| Compound | Case | Method | Remark | Result |
|---|---|---|---|---|
| bare InP(110) | surface P atom (bonded to 3 In, and to O of the adsorbate; 0.2 Å below the adsorbate-free surface's top heavy atom) beside reacted H2O2 (split into O (on P) and H2O (on In)), coverage 0.68 per nm² | PBEsol ΔSCF on r²SCAN+rVV10 geometries | its lab check passed, but had no case like this; other products may be lower | P 2p3/2 binding energy (referenced to the vacuum level of the adsorbate-free surface, calibrated to one measured line) 134.87 eV; E$_B$(P 2p3/2) − E$_B$(substrate P 2p3/2) 1.36 eV |
| HfO2/SiO2 on Si(001) | added P atom (bonded to 1 O at 1.63 Å and 2 Si at 2.31 Å; 0.4 Å into the Si from the Si/SiO2 interface at the channel's lower face) at a Si dangling bond (backed by two Si and one O) with P in place of the Si (charge 0; 0.4 Å into the Si from the Si/SiO2 interface at the channel's lower face) in a stack | PBEsol ΔSCF on HSE06 geometries | atoms' shifts narrowly missed their lab check; one small model of the interface | Si-VBM-referenced P 2p3/2 binding energy E$_b$ with single-line calibration to experiment 129.94 eV |
| clean (111) surface of copper | P atom (bonded to 4 O) of intact adsorbed PO(OMe)3, adsorbate coverage of 1.14 per nm² | RPBE ΔSCF on r²SCAN+rVV10 geometries | its lab check passed, but had no case like this; the hole is probably overscreened in this small cell | P 2p3/2 binding energy (referenced to the Fermi level, calibrated to one measured line) 134.59 eV |